Calculated properties

compound  case  theory  remark  log10 of the fractional coverage of physisorbed or chemisorbed intact molecules in equilibrium with the gas at 250 °C, not counting reactions
amorphous SiO2 with 4.1 OH per nm²  Mo(CO)6 adsorbed on a full inhibitor layer of trimethoxy(phenyl)silane (bound by SiPh(OMe)3 + H* → SiC8H11O2* + CH4O; 2.1 per nm²), 1.45 nm² cell, gas at 10 Pa  transition-state theory on rev-vdW-DF2//r2SCAN+rVV10  not checked against measurements; one patch of a glass that a learned potential made; the slab has a lower form; with estimated vibrations  -8.3